At the HISS level, the (101) surface plane of tetragonal Fe2RuZr3 [P4/mmm, no. 123] (t_film = 12.0 Å) shows a density of states within about 0.2 eV of the Fermi level of 0.405 states/eV per atom, a spin polarisation near the Fermi level of 14.24 % and a largest spin moment on one atom of 2.658 μB.
According to r²SCAN, rhombohedral ZnAuMgBa [R3m, no. 160] has a density of states within about 0.2 eV of the Fermi level of 0.499 states/eV per atom and a mean Fermi velocity of 6.171 10⁵ m/s.
At the r²SCAN level, tetragonal ZnCuBa4 [P4/mmm, no. 123] shows a density of states within about 0.2 eV of the Fermi level of 1.065 states/eV per atom.
According to LDA+SOC, a sheet of V2Se [P4/nmm] (2 layers) has a density of states within about 0.2 eV of the Fermi level of 0.835 states/eV per atom.
At the PBEsol level, the (100) surface plane of orthorhombic CrW3B4 [Imm2, no. 44] (t_film = 7.7 Å) shows a density of states within about 0.2 eV of the Fermi level of 0.670 states/eV per atom.
According to HSE06, the (11-20) surface of NiCuAl2 [R3m] (8.2 Å film) has a density of states within about 0.2 eV of the Fermi level of 0.346 states/eV per atom.
According to optB86b-vdW, rhombohedral W3Nb4 [R-3m, no. 166] has a density of states within about 0.2 eV of the Fermi level of 0.775 states/eV per atom.
At the mBEEF level, the (100) surface of WFeIr2 [I4/mmm] (7.7 Å film) shows a density of states within about 0.2 eV of the Fermi level of 1.000 states/eV per atom, a spin polarisation near the Fermi level of -10.75 % and a largest spin moment on one atom of 2.972 μB.
At the r2SCAN+rVV10 level, tetragonal MoNb2 [I4/mmm, no. 139] shows a density of states within about 0.2 eV of the Fermi level of 0.896 states/eV per atom and a mean Fermi velocity of 5.336 10⁵ m/s.
According to HSE06, a (110) slab of Cu2RhHf3 (approximately 9 Å thick, {110} in cubic notation, with silver replacing the outermost copper) has a density of states within about 0.2 eV of the Fermi level of 0.675 states/eV per atom.
At the HSEsol level, the (110) surface plane of monoclinic Mo2Nb2CN3 [P2/m, no. 10] (t_film = 5.1 Å) shows a density of states within about 0.2 eV of the Fermi level of 0.423 states/eV per atom.
At the r2SCAN+D3(BJ)+SOC level, the (010) surface plane of eta-Sn4Au [Ccce, no. 68] (t_film = 11.7 Å) (remark: doubtful) shows a density of states within about 0.2 eV of the Fermi level of 0.441 states/eV per atom.
According to HSE06, the (100) surface of CaRu2C2 [I4/mmm] (3.8 Å film) has a density of states within about 0.2 eV of the Fermi level of 0.386 states/eV per atom.
According to SOGGA, the (100) surface plane of tetragonal RhRuCaC2 [I-4m2, no. 119] (t_film = 14.8 Å) has a density of states within about 0.2 eV of the Fermi level of 0.381 states/eV per atom.
At the LDA level, a (100) film of NiAgZn4 (about 13 Å thick ({001} on the underlying tetragonal axes), with Cd for the outermost Zn) shows a density of states within about 0.2 eV of the Fermi level of 0.388 states/eV per atom.
According to PBEsol, the (110) surface plane of orthorhombic NiPt4Co2Fe3 [Pmm2, no. 25] (t_film = 4.3 Å) has a density of states within about 0.2 eV of the Fermi level of 1.064 states/eV per atom, a spin polarisation near the Fermi level of -59.90 % and a largest spin moment on one atom of 3.066 μB.